Computed values

Calculations on In2GaPAs2 in P3m1 ([0001] axis strained uniaxially by +1%) with GGA-PBEsol (remark: without LO-TO splitting) yield a highest Γ-point phonon frequency of 311 1/cm.

With GGA-PBE, we obtain for SnGeSi4 in P3m1 ([1-100] axis strained uniaxially by +1.5%) (remark: without LO-TO splitting) a highest Γ-point phonon frequency of 454 1/cm.